First-principles data

At the r2SCAN level, S₈Ta₅ in P6₃/mmc shows a μ_0M_s of 0.059 T and a spin polarisation P(E_F) of 74 %. According to r2SCAN, B₆C₃Ce₂Sc in P6/mmm has a volume-specific absorption cross-section σ_abs/V of a small sphere in H₂O (400–700 nm) of 23 μm²/μm³ and a volume-specific absorption cross-section σ_abs/V of a small sphere in H₂O (700–1350 nm) of 5.2 μm²/μm³.